Computed values

Within LAK on r²SCAN geometries, an O atom (bonded to 2 In and 1 Ga; 3.04 Å from the defect) at an O vacancy holding one H (charge +1; as H on metal; the missing O was bonded to 3 In; nearest metals In at 2.1 Å, In at 2.3 Å, In at 2.5 Å, In at 3.1 Å and In at 3.2 Å) in amorphous InGaZnO_x (In/Ga/Zn molar ratio 4/1/1) (remark: such values missed their lab check; a learned potential made the glass) is found to have a ¹⁷O quadrupolar coupling constant C_Q of 4.35 MHz.
Within HSE06 on r²SCAN geometries, an O atom (bonded to 1 In and 2 Ga; 2.03 Å from the defect) at interstitial H (charge -1; as a hydroxyl; nearest metals In at 2.6 Å, Ga at 2.8 Å, In at 2.9 Å, Ga at 3.0 Å and In at 3.1 Å) in amorphous InGaZnO_x (In/Ga/Zn molar ratio 2/3/1) (remark: such values missed their lab check; a learned potential made the glass; metals trap two of the electrons, and in HSE06 such forms are almost never as stable as charge +1; includes a lasting rearrangement of the glass) is found to have a ¹⁷O quadrupolar coupling constant C_Q of 4.59 MHz.
Within LAK on r²SCAN geometries, an O atom (bonded to 2 Ga and 1 Zn; 3.64 Å from the defect) at an O vacancy holding one H (charge +1; as H on metal; the missing O was bonded to 2 Ga and 1 Zn; nearest metals Ga at 1.7 Å, Zn at 2.0 Å, Ga at 2.5 Å, Zn at 2.9 Å and Ga at 3.1 Å) in a-Ga-Zn-O (cation ratio Ga:Zn = 2:1) (remark: such values missed their lab check; a learned potential made the glass; includes a lasting rearrangement of the glass) is found to have a ¹⁷O quadrupolar coupling constant C_Q of 5.72 MHz.
Within LAK on r²SCAN geometries, an O atom (bonded to 2 In and 2 Zn at 1.97 to 2.19 Å) in amorphous In-Ga-Zn oxide (In:Ga:Zn = 2:1:3) (defect-free, quenched sample 6) (remark: such values missed their lab check; a learned potential made the glass) is found to have a ¹⁷O quadrupolar coupling constant C_Q of 3.51 MHz.
An O atom (bonded to 2 Ga and 1 Zn at 1.84 to 2.01 Å) in amorphous InGaZnO_x (In/Ga/Zn molar ratio 1/1/2) (defect-free, melt-quenched sample 7) was studied in r²SCAN with semicore states (remark: such values missed their lab check; a learned potential made the glass), where its ¹⁷O quadrupolar coupling constant C_Q equals 5.40 MHz.
Within r²SCAN with semicore states, an O atom (bonded to 3 In and 1 Zn at 2.02 to 2.32 Å) in a-In-Zn-O (cation ratio In:Zn = 5:1) (defect-free, melt-quenched sample 5) (remark: such values missed their lab check; a learned potential made the glass) is found to have a ¹⁷O quadrupolar coupling constant C_Q of -1.74 MHz.
Within LAK on r²SCAN geometries, an O atom (bonded to 2 In and 1 Ga; 2.57 Å from the defect) at an O vacancy holding one H (charge -1; as H on metal; the missing O was bonded to 2 In and 1 Ga; nearest metals Zn at 1.6 Å, Ga at 1.7 Å, In at 2.3 Å, In at 2.5 Å and In at 3.7 Å) in amorphous InGaZnO_x (In/Ga/Zn molar ratio 1/2/1) (remark: such values missed their lab check; a learned potential made the glass; metals trap two of the electrons, and in HSE06 such forms are almost never as stable as charge +1) is found to have a ¹⁷O quadrupolar coupling constant C_Q of -3.38 MHz.
An O atom (bonded to 2 In and 2 Zn; 3.21 Å from the defect) at interstitial H (charge -1; as a hydroxyl; nearest metals Zn at 2.3 Å, Zn at 2.4 Å, In at 2.5 Å, Zn at 2.7 Å and Ga at 2.8 Å) in amorphous InGaZnO_x (In/Ga/Zn molar ratio 5/1/3) was studied in LAK on r²SCAN geometries (remark: such values missed their lab check; a learned potential made the glass; the structure isn't a minimum in HSE06; it may ionize in a larger cell; metals trap two of the electrons, and in HSE06 such forms are almost never as stable as charge +1; includes a lasting rearrangement of the glass), where its ¹⁷O quadrupolar coupling constant C_Q equals -0.98 MHz.
Within HSE06 on r²SCAN geometries, an O atom (bonded to 2 In and 1 Ga; to 1 In and 2 Ga without the defect; 2.34 Å from the defect) at an O vacancy (charge +2; the missing O was bonded to 2 In and 1 Ga; nearest metals In at 2.3 Å, Ga at 2.7 Å, In at 2.8 Å, Ga at 3.1 Å and Ga at 3.3 Å) in amorphous InGaZnO_x (In/Ga/Zn molar ratio 1/4/1) (remark: such values missed their lab check; a learned potential made the glass) is found to have a ¹⁷O quadrupolar coupling constant C_Q of 4.20 MHz.
Within LAK on r²SCAN geometries, an O atom (bonded to 2 In and 2 Ga; 3.53 Å from the defect) at an O vacancy (charge +2; the missing O was bonded to 1 In and 2 Ga; nearest metals Ga at 1.9 Å, In at 2.2 Å, Ga at 2.3 Å, Ga at 3.2 Å and Ga at 3.3 Å) in a-In-Ga-O (cation ratio In:Ga = 1:5) (remark: such values missed their lab check; a learned potential made the glass) is found to have a ¹⁷O quadrupolar coupling constant C_Q of 3.13 MHz.
An O atom (bonded to 2 In, 1 Ga and 1 Zn; to 1 In, 1 Ga and 1 Zn without the defect; 2.92 Å from the defect) at an O vacancy holding two H (charge 0; as two H on metals; the missing O was bonded to 1 In, 1 Ga and 1 Zn; nearest metals Ga at 1.8 Å, Zn at 1.9 Å, In at 2.2 Å, Ga at 3.2 Å and Ga at 3.5 Å) in amorphous InGaZnO_x (In/Ga/Zn molar ratio 3/2/1) was studied in HSE06 on r²SCAN geometries (remark: such values missed their lab check; a learned potential made the glass; the sign means little, as η is near 1), where its ¹⁷O quadrupolar coupling constant C_Q equals 3.62 MHz.
An O atom (neighbours In at 2.02 Å (which has 5 O), In at 2.05 Å (5 O), Zn at 2.09 Å (5 O), Zn at 2.33 Å (5 O); 2.54 Å from the defect) at an O vacancy (charge +2; the missing O was bonded to 3 In and 1 Zn; nearest metals Zn at 1.8 Å, In at 2.5 Å, In at 2.7 Å, In at 2.7 Å and Zn at 3.0 Å) in a-In-Zn-O (cation ratio In:Zn = 1:1) was studied in LAK on r²SCAN geometries (remark: such values missed their lab check; a learned potential made the glass; includes a lasting rearrangement of the glass), where its ¹⁷O quadrupolar coupling constant C_Q equals 2.46 MHz and its quadrupolar asymmetry parameter ηQ equals 0.71.
An O atom (bonded to 1 In and 2 Ga; 3.22 Å from the defect) at an O vacancy (charge +2; the missing O was bonded to 1 In and 2 Ga; nearest metals In at 2.1 Å, Ga at 2.2 Å, Ga at 2.4 Å, Ga at 3.0 Å and Ga at 3.7 Å) in a-In-Ga-O (cation ratio In:Ga = 1:2) was studied in HSE06 on r²SCAN geometries (remark: such values missed their lab check; a learned potential made the glass; includes a lasting rearrangement of the glass), where its ¹⁷O quadrupolar coupling constant C_Q equals 4.75 MHz.
Within DFT (r2SCAN), an O atom (bonded to 3 In and 1 Zn; 3.77 Å from the defect) at interstitial H (charge +1; as a hydroxyl; nearest metals Zn at 2.4 Å, Zn at 2.5 Å, Zn at 2.7 Å, Zn at 2.8 Å and Ga at 3.1 Å) in amorphous InGaZnO_x (In/Ga/Zn molar ratio 3/1/2) (remark: such values missed their lab check; a learned potential made the glass) is found to have a ¹⁷O quadrupolar coupling constant C_Q of -2.52 MHz and a quadrupolar asymmetry parameter ηQ of 0.10.
Within LAK on r²SCAN geometries, an O atom (bonded to 4 Zn; 3.60 Å from the defect) at interstitial H (charge +1; as a hydroxyl; nearest metals Zn at 2.3 Å, Zn at 2.4 Å, Ga at 2.5 Å, Zn at 2.5 Å and Zn at 2.5 Å) in a-Ga-Zn-O (cation ratio Ga:Zn = 1:2) (remark: such values missed their lab check; a learned potential made the glass) is found to have a ¹⁷O quadrupolar coupling constant C_Q of 1.41 MHz.
Within r²SCAN with semicore states, an O atom (bonded to 3 In at 2.04 to 2.11 Å) (the lower in coupling of 2 such) in am-In2O3 (defect-free, melt-quenched sample 7) (remark: such values missed their lab check; a learned potential made the glass) is found to have a ¹⁷O quadrupolar coupling constant C_Q of 5.02 MHz.
Within HSE06 on r²SCAN geometries, an O atom (bonded to 1 In, 1 Ga and 1 Zn; 2.71 Å from the defect) at an O vacancy holding two H (charge +2; as one H on metal and a hydroxyl; the missing O was bonded to 3 In and 1 Zn; nearest metals In at 2.2 Å, In at 2.4 Å, Zn at 2.5 Å, In at 3.1 Å and In at 3.2 Å) in amorphous In-Ga-Zn oxide (In:Ga:Zn = 1:3:6) (remark: such values missed their lab check; a learned potential made the glass) is found to have a ¹⁷O quadrupolar coupling constant C_Q of 3.64 MHz.
An O atom (bonded to 4 In; 2.38 Å from the defect) at an O vacancy (charge +2; the missing O was bonded to 4 In; nearest metals In at 2.1 Å, In at 2.2 Å, In at 2.4 Å, In at 2.7 Å and In at 3.2 Å) in a-In-Ga-O (cation ratio In:Ga = 2:1) was studied in DFT (r2SCAN) (remark: such values missed their lab check; a learned potential made the glass), where its ¹⁷O quadrupolar coupling constant C_Q equals 1.72 MHz and its quadrupolar asymmetry parameter ηQ equals 0.34.
Within LAK on r²SCAN geometries, an O atom (bonded to 2 Ga and 1 Zn; 2.77 Å from the defect) at an O vacancy (charge +2; the missing O was bonded to 1 In, 1 Ga and 1 Zn; nearest metals Zn at 1.8 Å, In at 2.3 Å, Ga at 2.5 Å, Ga at 3.5 Å and In at 4.0 Å) in InGaZnO4 in a low-density amorphous state at 5.24 g/cm³ (remark: such values missed their lab check; a learned potential made the glass; includes a lasting rearrangement of the glass) is found to have a ¹⁷O quadrupolar coupling constant C_Q of 4.71 MHz.
Within DFT (r2SCAN), an O atom (bonded to 3 Ga and 1 Zn; 3.28 Å from the defect) at interstitial H (charge -1; as H on metal; nearest metals Ga at 1.6 Å, Zn at 2.0 Å, Ga at 3.1 Å, Zn at 3.1 Å and Zn at 3.2 Å) in a-Ga-Zn-O (cation ratio Ga:Zn = 5:1) (remark: such values missed their lab check; a learned potential made the glass; usually not the lowest form at this charge; includes a lasting rearrangement of the glass; the sign means little, as η is near 1) is found to have a ¹⁷O quadrupolar coupling constant C_Q of 2.93 MHz and a quadrupolar asymmetry parameter ηQ of 0.92.
An O atom (bonded to 2 In, 1 Ga and 1 Zn; 3.13 Å from the defect) at an O vacancy holding two H (charge 0; as two H on metals; the missing O was bonded to 1 In and 2 Ga; nearest metals Ga at 2.0 Å, Ga at 2.2 Å, In at 2.7 Å, In at 3.4 Å and In at 3.6 Å) in amorphous InGaZnO_x (In/Ga/Zn molar ratio 3/1/1) was studied in HSE06 on r²SCAN geometries (remark: such values missed their lab check; a learned potential made the glass), where its ¹⁷O quadrupolar coupling constant C_Q equals 2.74 MHz.
Within LAK on r²SCAN geometries, an O atom (bonded to 2 In and 2 Zn; 2.99 Å from the defect) at interstitial H (charge -1; as H on metal; nearest metals Zn at 1.6 Å, Zn at 1.8 Å, Zn at 2.5 Å, In at 2.9 Å and Zn at 3.3 Å) in a-In-Zn-O (cation ratio In:Zn = 1:2) (remark: such values missed their lab check; a learned potential made the glass; usually not the lowest form at this charge) is found to have a ¹⁷O quadrupolar coupling constant C_Q of 1.35 MHz.
Within HSE06 on r²SCAN geometries, an O atom (bonded to 1 In and 3 Zn; 3.05 Å from the defect) at an O vacancy holding one H (charge +1; as H on metal; the missing O was bonded to 1 In and 2 Zn; nearest metals Zn at 1.7 Å, Zn at 1.7 Å, Zn at 2.8 Å, In at 3.0 Å and In at 3.3 Å) in amorphous In-Ga-Zn oxide (In:Ga:Zn = 1:1:4) (remark: such values missed their lab check; a learned potential made the glass; includes a lasting rearrangement of the glass) is found to have a ¹⁷O quadrupolar coupling constant C_Q of 1.12 MHz.
An O atom (bonded to 3 Ga; 1.94 Å from the defect) at interstitial H (charge +1; as a hydroxyl; nearest metals Ga at 2.3 Å, Ga at 2.4 Å, Ga at 2.7 Å, Ga at 2.7 Å and Ga at 3.0 Å) in am-Ga2O3 was studied in HSE06 on r²SCAN geometries (remark: such values missed their lab check; a learned potential made the glass), where its ¹⁷O quadrupolar coupling constant C_Q equals 5.12 MHz.
An O atom (bonded to 1 In, 2 Ga and 1 Zn; 2.81 Å from the defect) at an O vacancy holding one H (charge -1; as H on metal; the missing O was bonded to 2 Ga and 1 Zn; nearest metals Ga at 1.6 Å, Zn at 1.7 Å, Ga at 1.9 Å, Ga at 2.9 Å and Zn at 3.4 Å) in amorphous InGaZnO_x (In/Ga/Zn molar ratio 1/3/2) was studied in LAK on r²SCAN geometries (remark: such values missed their lab check; a learned potential made the glass; it may ionize in a larger cell; metals trap two of the electrons, and in HSE06 such forms are almost never as stable as charge +1), where its ¹⁷O quadrupolar coupling constant C_Q equals 1.64 MHz.
An O atom (bonded to 2 In and 2 Zn; 2.53 Å from the defect) at an O vacancy with one H 3.4 Å away (charge -1; as H on metal; the missing O was bonded to 3 In and 1 Zn; the metals nearest to the vacant site are In at 1.7 Å, Zn at 2.0 Å, Zn at 2.2 Å, Zn at 2.7 Å and Zn at 3.0 Å) in amorphous In-Zn oxide (In:Zn = 1:3) was studied in LAK on r²SCAN geometries (remark: such values missed their lab check; a learned potential made the glass; it may ionize in a larger cell; metals trap two of the electrons, and in HSE06 such forms are almost never as stable as charge +1), where its ¹⁷O quadrupolar coupling constant C_Q equals -2.69 MHz.
Within HSE06 on r²SCAN geometries, an O atom (bonded to 4 Zn; 2.77 Å from the defect) at interstitial H (charge -1; as a hydroxyl; nearest metals Zn at 2.4 Å, Zn at 2.5 Å, Zn at 2.6 Å, Zn at 2.6 Å and Zn at 2.8 Å) in a-Ga-Zn-O (cation ratio Ga:Zn = 1:5) (remark: such values missed their lab check; a learned potential made the glass; it may ionize in a larger cell; metals trap two of the electrons, and in HSE06 such forms are almost never as stable as charge +1; includes a lasting rearrangement of the glass) is found to have a ¹⁷O quadrupolar coupling constant C_Q of 4.13 MHz.
Within LAK on r²SCAN geometries, an O atom (bonded to 1 Ga and 2 Zn; 3.96 Å from the defect) at an O vacancy holding one H (charge +1; as H on metal; the missing O was bonded to 3 Ga; nearest metals Ga at 1.9 Å, Ga at 2.4 Å, Ga at 2.8 Å, Zn at 2.9 Å and Zn at 3.4 Å) in a-Ga-Zn-O (cation ratio Ga:Zn = 1:1) (remark: such values missed their lab check; a learned potential made the glass) is found to have a ¹⁷O quadrupolar coupling constant C_Q of 4.69 MHz.
Within LAK on r²SCAN geometries, an O atom (bonded to 1 Ga and 2 Zn; 3.50 Å from the defect) at an O vacancy (charge +2; the missing O was bonded to 2 In and 1 Zn; nearest metals In at 2.2 Å, In at 2.3 Å, Zn at 2.5 Å, Zn at 2.9 Å and Ga at 3.5 Å) in amorphous InGaZnO_x (In/Ga/Zn molar ratio 2/1/2) (remark: such values missed their lab check; a learned potential made the glass) is found to have a ¹⁷O quadrupolar coupling constant C_Q of 3.80 MHz.
An O atom (bonded to 3 In at 2.04 to 2.12 Å) (the higher in coupling of 2 such) in amorphous In-Zn oxide (In:Zn = 2:1) (defect-free, quenched sample 3) was studied in LAK on r²SCAN geometries (remark: such values missed their lab check; a learned potential made the glass), where its ¹⁷O quadrupolar coupling constant C_Q equals 3.60 MHz.